First-principles data

crystal, symmetry, system, functional, remark, substitution energy [eV]
orthorhombic ZnGeN2, Pna21, "Au substituting for Zn, 1 in 8", MACE-MPA-0 (machine-learned potential), -, 3.48
InGa2Al3P6, #1, "boron-for-gallium substitution (BGa), on 1 of 6 sublattice sites", r2SCAN, -, 1.32
Si5C7, Pm, "Sn substituting for Si (site 5 of 5), 1 in 20", r2SCAN, -, 3.58
Mg2Zn5S6Se, #160, "indium-for-zinc substitution (InZn) (site 5 of 5), on 1 of 15 sublattice sites", r2SCAN, -, 1.78
BaCu3O4, Cmmm, "Ge substituting for Cu (site 2 of 2), 1 in 12", optPBE-vdW, doubtful: it includes the strain energy of another functional's geometry, -1.05
NbNi5, F-43m, "Mo substituting for Nb, 1 in 4", HSE06, -, 1.72
ScTe, #194, "indium-for-scandium substitution (InSc), on 1 of 16 sublattice sites", OFR2, doubtful: it includes the strain energy of another functional's geometry, 2.13
rhombohedral β-CuCNS, -, "molybdenum-for-copper substitution (MoCu), on 1 of 8 sublattice sites", PBEsol, -, 3.21
Mo3Al8, C2/m, "Li substituting for Al (site 4 of 4), 1 in 24", r2SCAN, -, 1.15
Tl4ZrS4, #12, "phosphorus-for-sulfur substitution (PS) (2-fold site), on 1 of 12 sublattice sites", r2SCAN+rVV10, -, 2.62
La2Pd4GaAs3, #21, "silver-for-palladium substitution (AgPd) (site 3 of 3), on 1 of 12 sublattice sites", MS-PBEl, doubtful: it includes the strain energy of another functional's geometry, 1.32
Cd3HgS4, P-43m, "Al substituting for Hg, 1 in 4", PET-MAD-S 1.6 (machine-learned potential), -, -2.23
Sr2ZnAl3, #8, "calcium-for-strontium substitution (CaSr) (site 2 of 2), on 1 of 8 sublattice sites", PBEsol, -, -0.08
Hf3Zr2Ge3, #193, "indium-for-germanium substitution (InGe), on 1 of 12 sublattice sites", OFR2, doubtful: it includes the strain energy of another functional's geometry, 1.60
TiIr6Rh, #225, "gold-for-rhodium substitution (AuRh), on 1 of 4 sublattice sites", HSE06, -, 1.91
RhAl3, #136, "iridium-for-rhodium substitution (IrRh), on 1 of 8 sublattice sites", r2SCAN, -, -0.02
Sc4InGaN6, #6, "carbon-for-nitrogen substitution (CN) (next to 1 In and 5 Sc), on 1 of 12 sublattice sites", r2SCAN, -, 3.92
Y3Co3In, #63, "tin-for-indium substitution (SnIn), on 1 of 6 sublattice sites", r2SCAN+rVV10, -, -0.56
Y8AuGe5, #82, "arsenic-for-germanium substitution (AsGe) (site 1 of 2), on 1 of 10 sublattice sites", r2SCAN+SOC, doubtful: it includes the strain energy of another functional's geometry, -1.32
CaRu2As2, #139, "tin-for-arsenic substitution (SnAs), on 1 of 10 sublattice sites", r2SCAN, -, 1.06
Ga2Al3N2P3, #1, "germanium-for-aluminum substitution (GeAl) (site 2 of 3), on 1 of 9 sublattice sites", PET-MAD-S 1.6+D3(BJ) (machine-learned potential), -, 1.58
Sr2Ag3ZnAl4, #21, "magnesium-for-silver substitution (MgAg) (4-fold site), on 1 of 9 sublattice sites", N12, -, 0.23
Mg4AuCu, #97, "manganese-for-copper substitution (MnCu), on 1 of 4 sublattice sites", r2SCAN+rVV10, -, 0.62
CuHg2BS4, I-4, "Al substituting for Hg (site 1 of 2), 1 in 8", r2SCAN, -, -1.43
CuSeO4, #15, "tellurium-for-selenium substitution (TeSe), on 1 of 6 sublattice sites", PBEsol, -, -0.12
Ag5Cu2, R-3m, "In substituting for Ag (site 1 of 3), 1 in 20", r2SCAN, doubtful, -0.24
CdAs2, I4122, "Ca substituting for Cd, 1 in 16", r2SCAN, -, -1.76
HfZrTiPdNi3As4, #1, "phosphorus-for-arsenic substitution (PAs) (5-fold site), on 1 of 12 sublattice sites", r2SCAN, -, -0.48
RuNi4Al5, #123, "lead-for-aluminum substitution (PbAl) (site 3 of 3), on 1 of 20 sublattice sites", HSE06, -, 2.68
CaYSe2, #123, "zirconium-for-calcium substitution (ZrCa), on 1 of 8 sublattice sites", r2SCAN, -, 2.29
Zr5Te4, #87, "cadmium-for-zirconium substitution (CdZr) (12-fold site), on 1 of 15 sublattice sites", MACE-MPA-0 (machine-learned potential), -, 1.51
CsClF2, R-3m, "S substituting for Cl, 1 in 8", r2SCAN, -, 1.01